Simulation summary

Q: What does hybrid DFT (HSE06) give for Ruddlesden-Popper Ba2SnO4?
A: The calculated band gap is 4.34 eV.

Task: estimate the PET-MAD-S 1.6 (machine-learned potential) result for Ta2Al3Sn (Fmmm, No. 69).
Answer: lowest optical phonon at the zone centre (negative if imaginary) -32.79 cm⁻¹

Task: estimate the DFT (r2SCAN) result for InGa6P7 (Imm2, No. 44) ((001) biaxial strain, ε = +0.8%).
Answer: calculated band gap 1.70 eV

Q: What does PET-OMat-S (machine-learned potential) give for V4PdZn (P4/mmm) (remark: doubtful: the cell is unstable against strain in DFT)?
A: The elastic constant C11 is 288.8 GPa, the elastic constant C12 is 104.8 GPa, the elastic constant C13 is 117.1 GPa, the elastic constant C33 is 243.6 GPa and the elastic constant C44 is 28.14 GPa.